Relaxed structures from a DFT study of a recoiling P atom in InP (F-43m); bonded to 4 In, 144-atom cell at 0 K, 33° from pointing at a bonded neighbour, on a line that passes 0.2 Å from the P atom 4.2 Å ahead

They can include metastable forms, forms that only their symmetry keeps from distorting, and reference structures, such as a clean host or a free molecule. Many lattices were held, and may come from another functional. Learned potentials proposed many of the starting structures, and made any amorphous part.

A supercell after a recoil (72 In and 72 P atoms), relaxed in r2SCAN:
144
Lattice="11.8041 -8.8531 -8.8531 11.8041 -8.8531 8.8531 -11.8041 -8.8531 8.8531" pbc="T T T"
In 11.831 -11.747 -5.947
In 8.914 -8.795 -5.903
P 13.311 -10.258 -4.533
P 7.429 -10.283 -4.442
P 10.44 -13.117 -4.315
In 15.099 -11.437 -3.115
In 5.945 -8.807 -2.978
In 5.929 -14.679 -2.873
In 12.004 -14.569 -2.905
In 17.747 -14.615 -2.934
In 8.904 -11.679 -2.893
P 13.57 -13.002 -1.554
P 4.437 -16.197 -1.46
P 10.489 -16.099 -1.469
P 4.462 -10.273 -1.494
P 10.425 -10.247 -1.454
P 7.437 -7.348 -1.506
P 4.447 -4.399 -1.473
P 16.324 -16.137 -1.449
P 7.431 -13.192 -1.445
In 11.919 -17.631 -0.003
In 17.79 -17.647 -0.004
In 2.961 -14.676 -0.039
In 8.932 -14.686 -0.012
In 14.891 -14.571 -0.006
In 0.024 -11.744 0.032
In 5.934 -11.726 0.01
In 11.94 -11.739 -0.026
In 2.981 -8.828 -0.001
In 8.914 -8.8 -0.01
In 5.939 -5.894 -0.04
In 2.923 -2.942 -0.019
P 10.407 -19.13 1.429
P 7.429 -16.189 1.416
P 1.416 -16.138 1.358
P 13.39 -16.108 1.435
P 4.45 -13.226 1.443
P 10.416 -13.202 1.442
P 1.433 -4.453 1.44
P -1.475 -1.44 1.439
P 16.321 -19.145 1.452
P 19.237 -16.153 1.485
P -1.461 -13.207 1.487
P 16.373 -13.117 1.506
P 1.518 -10.293 1.507
P 13.376 -10.31 1.522
P 7.414 -10.242 1.47
P 4.46 -7.346 1.456
P -1.405 -7.336 1.822
In 2.881 -17.624 2.781
In 17.764 -20.633 2.939
In 8.87 -17.693 2.889
In 14.853 -17.628 2.883
In 0.038 -14.699 2.949
In 5.928 -14.736 2.883
In 11.848 -14.71 2.922
In 8.913 -11.727 2.902
In 2.983 -5.863 2.917
In 17.772 -14.673 2.962
In 3.004 -11.788 2.976
In 14.783 -11.816 3.016
In 5.935 -8.787 2.969
In -2.822 -11.742 3.057
In 0.146 -8.884 3.127
In -2.897 -5.717 3.166
P 4.366 -16.203 4.244
P 7.377 -19.179 4.323
P 13.379 -19.144 4.319
P 7.376 -13.195 4.322
P 4.483 -4.385 4.34
P 16.289 -22.088 4.442
P -1.389 -16.2 4.44
P 10.345 -16.21 4.361
P 16.278 -16.164 4.419
P 4.472 -10.285 4.437
P 10.363 -10.296 4.443
P 7.401 -7.284 4.431
P 1.552 -13.284 4.456
P 13.281 -13.276 4.469
P -4.35 -13.226 4.46
P 1.587 -7.301 4.49
P -1.369 -10.309 4.569
P -4.355 -7.288 4.564
In 5.373 -18.131 5.611
In 8.8 -20.743 5.75
In 8.739 -14.772 5.746
In 11.906 -17.673 5.757
In 11.816 -23.558 5.897
In 14.797 -20.596 5.876
In 0.131 -17.668 5.906
In 3.048 -14.796 5.912
In -2.859 -14.72 5.91
In 14.775 -14.741 5.923
In -5.839 -11.771 5.944
In 5.928 -11.791 5.907
In 11.755 -11.846 5.932
In 8.866 -8.791 5.878
In 0.129 -11.814 5.975
In -2.836 -8.759 5.983
In 3.058 -8.789 5.953
P 6.926 -16.313 6.855
P 10.461 -19.304 7.112
P 13.286 -22.044 7.348
P 10.251 -24.945 7.364
P 1.764 -16.41 7.444
P 13.272 -16.241 7.375
P 10.226 -13.38 7.358
P -1.316 -13.342 7.412
P 4.542 -13.328 7.403
P -4.327 -10.298 7.393
P 1.591 -10.293 7.411
P 7.418 -10.296 7.355
P 13.21 -10.316 7.39
P 7.227 -21.832 7.451
In 8.702 -17.75 7.795
In 11.722 -26.478 8.795
In 8.76 -23.414 8.834
In 0.205 -14.87 8.843
In -2.825 -11.813 8.818
In 3.071 -11.813 8.841
In 8.855 -11.794 8.844
In -5.869 -8.841 8.834
In 5.648 -20.063 8.883
In 6.058 -14.897 8.869
In 11.731 -14.821 8.854
In 3.362 -17.969 8.957
P 8.419 -16.941 10.081
P -4.343 -13.288 10.241
P -1.382 -16.234 10.319
P 1.564 -13.273 10.311
P 7.442 -13.29 10.345
P -7.379 -10.316 10.276
P 4.52 -16.216 10.422
P 7.56 -18.94 10.571
In -2.897 -14.763 11.74
In -5.838 -11.824 11.678
In 0.056 -11.779 11.743
In 0.073 -17.69 11.826
In 3.005 -14.722 11.832
In 5.901 -17.628 12.035
P -1.428 -13.283 13.193
P 1.512 -16.19 13.309
P 4.414 -19.179 13.384
In 2.929 -17.69 14.813
